First-principles data

Compound & Space group & Case & Functional & Shear modulus (Hill average) [GPa] & Young's modulus (Hill average) [GPa] & Elastic constant C11 [GPa] & Elastic constant C12 [GPa] & Elastic constant C44 [GPa] & Poisson's ratio (Hill average) \\
\hline
cubic RuSi & P2₁3 & at the lattice parameters of CoSi & PET-OMat-S (machine-learned potential) & 178.2 & 479.2 & 738.7 & 401.1 & 184.8 & 0.344 \\